According to r2SCAN+rVV10, BaFeAsO$_{6}$ (P312) (remark: not the ground state) has a ΔH$_{f}$ of -1.90 eV/atom.
According to r2SCAN+rVV10, MgHg$_{4}$SeTe$_{4}$ (Imm2) (under 2 GPa pressure) has an atomic volume of 31.7 Å³ per atom.
At the PBEsol level, In$_{3}$GaAl$_{2}$Sb$_{6}$ (P$\bar{4}$m2) shows an elastic stiffness c33 of 69.47 GPa, an elastic stiffness c44 of 31.46 GPa, a Poisson's ratio (Voigt–Reuss–Hill average) of 0.280, a Vickers hardness (empirical model) of 3.721 GPa, a polycrystalline longitudinal sound velocity of 3.921 km/s and a polycrystalline shear wave velocity of 2.168 km/s.
At the MACE-MPA-0 (machine-learned potential) level, AgCuGa2O4 (P-6m2) shows a ΔH$_{f}$ of -1.42 eV/atom.
According to r2SCAN, Y$_{3}$GeSe$_{2}$ (C2/m) has a theoretical E$_{g}$ of 0.00 eV.
At the LAK level, MgCdTe$_{2}$ (P$\bar{4}$m2) (-1.2% biaxial strain parallel to (001)) shows a theoretical E$_{g}$ of 2.01 eV.
According to MACE-MPA-0 (machine-learned potential), ScTa$_{2}$Ga$_{4}$ (I4/mmm) has a lowest optical phonon frequency at Γ (imaginary shown as negative) of 49.47 cm^-1.
At the HSE06 level, BaLaCl$_{5}$ (C2/c) shows an average distance from the Cl site to its first coordination shell of 3.306 angstrom.
At the PBEsol level, Ir$_{3}$In (Pm$\bar{3}$m) (in the Pt$_{3}$In lattice) (remark: doubtful) shows a mean magnitude of the group velocity on the Fermi surface of 3.107 10⁵ m/s.
According to LDA, BeZn2S2Te (Imm2) (remark: doubtful: it includes the strain energy of another functional's geometry) has a ΔH$_{f}$ of -0.69 eV/atom.
According to PET-OMat-S (machine-learned potential), VPd$_{2}$Cu (I4/mmm) has a modulus of rigidity (Hill average) of 77.29 GPa, an E$_{Hill}$ of 200.3 GPa, a Poisson's ratio (Voigt–Reuss–Hill average) of 0.296, a polycrystalline longitudinal sound velocity of 5.228 km/s, a polycrystalline shear wave velocity of 2.815 km/s and a Debye temperature Θ$_{D}$ from the average sound velocity of 388.8 K.
According to SevenNet-l3i5 (machine-learned potential), CeTeCl (P4/nmm) (remark: without LO-TO splitting) has a highest Γ-point phonon frequency of 197 cm^-1.